Calculated properties

Compound	System	Theory	Remark	Energy of the transition state less that on the clean surface, both relative to the gas [eV]
the reaction AlH3(N(CH3)3)* → AlH2(N(CH3)3)* + H* on Mo(110) precovered with 2.3 acac per nm²	1.75 nm² cell, acac: acetylacetonate	RPBE//rev-vdW-DF2	the layer has a lower arrangement that the search missed; the clean surface's cell may differ in width	1.32
elementary step (CH<sub>3</sub>)<sub>3</sub>CNH<sub>2</sub>* ⟶ CH<sub>3</sub>C(CH<sub>2</sub>)(CH<sub>3</sub>)NH<sub>2</sub>* + H* on an Ir(111) surface precovered with hexafluoroacetylacetonate at 1.9 nm⁻²	1.61 nm² cell, hfac: hexafluoroacetylacetonate	rev-vdW-DF2	this method missed its lab check on clean surfaces' barriers; the clean surface's cell may differ in width	-0.41
dissociation of adsorbed HCOOH into adsorbed CHOH and O on F-precovered Rh(111) (9.9 F atoms per nm²)	surface cell area 1.01 nm²	optB88-vdW//rev-vdW-DF2	the same calculation in rev-vdW-DF2 missed its lab check on clean surfaces' barriers; the barrier may be too high, as the path starts above the reactants' lowest state; only an estimate, as no saddle converged; the clean surface's value is doubtful	0.90
the reaction Si3H8* → SiH3SiH2* + SiH3* on Si-terminated IrSi(011) (axes b < a < c) precovered with 8.9 Cl per nm²	1.57 nm² cell	rev-vdW-DF2	this method missed its lab check on clean surfaces' barriers; only an estimate, as no saddle converged; it binds differently on the clean surface; the clean surface's value is doubtful	2.92
reaction Si<sub>2</sub>H<sub>6</sub>* + I* → SiH<sub>3</sub>SiH<sub>2</sub>* + HI* on Si-terminated NbSi<sub>2</sub>(10-12) precovered with 5.2 I per nm²	surface cell area 1.53 nm²	RPBE//rev-vdW-DF2	the barrier may be too high, as the path starts above the reactants' lowest state; the layer rearranges into a higher form than its reference, and a lower one may exist; it binds differently on the clean surface; the clean surface's value is doubtful	3.15
SiH<sub>2</sub>Cl<sub>2</sub>* → SiHCl<sub>2</sub>* + H* on NiSi(111) (Ni/Si-terminated) with 1.9 nm⁻² of preadsorbed N,N'-dimethylacetamidinate	1.54 nm² cell, Me-amd: N,N'-dimethylacetamidinate	rev-vdW-DF2	this method missed its lab check on clean surfaces' barriers; the barrier may be too high, as the path starts above the reactants' lowest state; the layer rearranges into a higher form than its reference, and a lower one may exist; the search may have missed a lower arrangement of the layer; the saddle is mainly another motion than the bond's breaking; the clean surface's cell may differ in width	0.09
reaction Sc(acac)3* → Sc(acac)2* + acac* on Al/Sc-terminated Al3Sc(111) precovered with 4.9 CH3 per nm²	2.03 nm² cell, acac: acetylacetonate	r2SCAN+rVV10//rev-vdW-DF2	the same calculation in rev-vdW-DF2 missed its lab check on clean surfaces' barriers; DFT didn't follow the whole path; it binds differently on the clean surface	1.88
reaction Ru(hfac)2(CO)2* → Ru(hfac)(CO)2* + hfac* on Ru(0001) precovered with 0.6 hfac per nm²	1.59 nm² cell, hfac: hexafluoroacetylacetonate	optB88-vdW//rev-vdW-DF2	the same calculation in rev-vdW-DF2 missed its lab check on clean surfaces' barriers; the clean surface was searched harder than the layer; DFT didn't follow the whole path; the clean surface's value is doubtful; it binds differently on the clean surface	-0.08